## HfTi2CrC4 [C2/m]
r²SCAN results
volume: 10.4 Å^3/atom

## CuNCO [Cmcm], 8 GPa
rev-vdW-DF2 results
volume: 10.4 Å^3/atom

## PbGe4 [R-3m]
PET-OMAD-S (machine-learned potential) results
volume: 25.6 Å^3/atom

## ordered Mg2Zn0.5Hg0.5As2 [P3m1]
GGA-PBEsol results
volume: 20.6 Å^3/atom

## PbGe3 [P-4m2], ε_biax = +1% in the (110) plane
WC results
volume: 27.3 Å^3/atom

## Mg2ZnO3 [I4/mmm], ε_biax = -0.5% in the (100) plane
LDA results
volume: 9.3 Å^3/atom

## Ga2AlP3 [Cm]
PET-OMAD-S (machine-learned potential) results
volume: 20.2 Å^3/atom

## ordered Ga0.875Al0.125P0.5As0.5 [R3m]
SevenNet-l3i5 (machine-learned potential) results
volume: 22.1 Å^3/atom